Computed values

Crystal & Space group & System & Method & Remark & Result & experimental value \\
\hline
CrSn4 & Im-3m & on the lattice of CrAl4 & AM05 & - & min. optical phonon freq. at Γ (imag. as negative) -80.72 cm-1 & - \\
Na₂MgSiTe₄ & I4̄2m, tetragonal & - & r2SCAN+D4 & - & m_e* 0.34 mₑ & - \\
Ta6V2CrCo3 & Immm & - & DFT (PBEsol) & - & bulk modulus 227 GPa & - \\
Mg₂Zn₅O₇ & R3m, rhombohedral & - & PET-MAD-S 1.6 (machine-learned potential) & - & min. optical phonon freq. at Γ (imag. as negative) 46.60 cm-1; κ_l,avg (300 K) 32.37 W/(m K); κ_L perpendicular to c at 300 K 36.11 W/(m K); phonon thermal conductivity along the c-axis at 300 K 24.91 W/(m K); mean κ_lat of the monoisotopic crystal at T = 300 K 35.33 W/(m K) & - \\
Mg₂BN₂Cl & C2/c, monoclinic & - & r2SCAN meta-GGA & - & static relative permittivity 8 & - \\
YIr2Al3 & P6/mmm & - & HSE06 hybrid DFT & doubtful: it includes the strain energy of another functional's geometry & enthalpy of formation -1.0 eV atom⁻¹ & - \\
KPS & P2₁/m, monoclinic & - & SevenNet-0 (machine-learned potential) & - & enthalpy of formation -0.7 eV atom⁻¹ & - \\
Sr₂Ni₂Ru₂Si₃Ge & C2, monoclinic & +1.5% biaxial strain in the (001) plane, other dimensions held & r2SCAN meta-GGA & - & average DOS within approximately ±0.2 eV of the Fermi level 0.372 states/eV per atom; strain energy 4.983 meV atom⁻¹; mean in-plane stress (negative in compression) 2.798 GPa & - \\
Ta6O & C2/m & -1.2% biaxial strain in the (001) plane & DFT (PBEsol) & without LO-TO splitting & ω_max(Γ) 657 cm-1 & - \\
ZrPtGeSi & Pmn2₁, orthorhombic & - & PET-OMat-S (machine-learned potential) & - & min. optical phonon freq. at Γ (imag. as negative) 61.63 cm-1 & - \\
LaInSe2 & R3m & - & PET-OMat-S (machine-learned potential) & - & Voigt–Reuss–Hill shear modulus 13.02 GPa; E_VRH 34.26 GPa; elastic stiffness c11 54.52 GPa; elastic stiffness c12 22.39 GPa; elastic stiffness c13 20.54 GPa; elastic stiffness c33 44.04 GPa & - \\
Zr2VAl3 & R-3m & - & HSE12s & - & theoretical band gap 0.0 eV & - \\
GeS₂ & P2₁/c, monoclinic & - & r2SCAN+D3(BJ) & - & theoretical band gap 2.7 eV & GeS2 (amorphous, glass): optical gap = 3.2 eV (approximate) \\
Mg₃Te₂Cl₂ & I2₁3, cubic & - & DFT (PBEsol) & - & enthalpy of formation -1.2 eV atom⁻¹ & - \\
BaNiPF & P4/nmm & - & HSE06 hybrid DFT & without LO-TO splitting & ω_max(Γ) 336 cm-1 & - \\
LuIn & P4/mmm & - & r2SCAN meta-GGA & - & average volume per atom 25 Å³ per atom & - \\
CaO2 & C2/c & - & r2SCAN meta-GGA & - & static relative permittivity 9 & - \\
Y₂H₂O₂SeS & Pm, monoclinic & - & r2SCAN meta-GGA & doubtful & hole effective mass (harmonic mean over directions) 1.000 mₑ & - \\
Li₃LaSb₂ & P3̄m1, trigonal & on the lattice of Li3LaBi2 & LC-ωPBE & - & theoretical min. direct gap 5.210 eV & - \\
Ge₂Si & P3̄m1, trigonal & - & PET-MAD-S 1.6 (machine-learned potential) & - & average volume per atom 22 Å³ per atom & - \\
GaAlN₂ & Pmmn, orthorhombic & -3% biaxial strain in the (100) plane, other dimensions held & TASK & - & theoretical band gap 4.1 eV & - \\
CaNi₃ZnAl & P2/m, monoclinic & - & HSE06 hybrid DFT & without LO-TO splitting & ω_max(Γ) 352 cm-1 & - \\
Al₅N₂P₂Sb & R3m, rhombohedral & on the lattice of Ga5N2P2Sb & HSE06 hybrid DFT & doubtful & average DOS within approximately ±0.2 eV of the Fermi level 0.102 states/eV per atom & - \\
ZnIn₄As₄S & R3m, rhombohedral & - & r2SCAN meta-GGA & doubtful: the gap is so narrow that the bands may be inverted & hole effective mass (harmonic mean over directions) 0.061 mₑ & - \\
CsCu₃SSe & P3m1, trigonal & - & r2SCAN+SOC & - & average volume per atom 28 Å³ per atom & - \\
InAl₂GaAs₂Sb₂ & Pm, monoclinic & +1.5% biaxial strain in the (010) plane & r2SCAN meta-GGA & - & longest As bond length in the first coordination shell 2.639 Å; relative change in the (010) interplanar spacing -0.873 % & - \\
BaSr₂Bi₂ & P3̄m1, trigonal & - & HSE06 hybrid DFT & - & theoretical min. direct gap 0.976 eV & - \\
Ru₂AlGa & P4/mmm, tetragonal & - & r2SCAN meta-GGA & - & enthalpy of formation -0.5 eV atom⁻¹ & - \\
Cs₂Al₂P₂S & C2/m, monoclinic & +1% biaxial strain in the (001) plane & HSE06 hybrid DFT & - & theoretical band gap 2.6 eV & - \\
CdPdNiIn & F-43m & - & HSE06 hybrid DFT & - & enthalpy of formation -0.4 eV atom⁻¹ & - \\
Sr₂BN₂H & R3̄m, rhombohedral & - & M06-SX & - & theoretical min. direct gap 4.238 eV & - \\
GaN & P4₂/mnm, tetragonal & at 12 GPa & r2SCAN meta-GGA & - & κ_l,avg (300 K) 155.7 W/(m K); κ_L perpendicular to c at 300 K 138.7 W/(m K); phonon thermal conductivity along the c-axis at 300 K 189.6 W/(m K); mean κ_lat of the monoisotopic crystal at T = 300 K 171.0 W/(m K) & GaN (P63mc): thermal conductivity = 2 W/(cm K) (single crystal, 1e+18 carriers per cm³, in the basal plane, 298 K, n-type, laser flash), thermal conductivity = 2 W/(cm K), or 200 W/(m K) (single crystal, 1e+18 carriers per cm³, along c, 298 K, n-type, laser flash); GaN (P63mc) at ambient pressure: thermal conductivity = 2 W/(cm K) (approximate) \\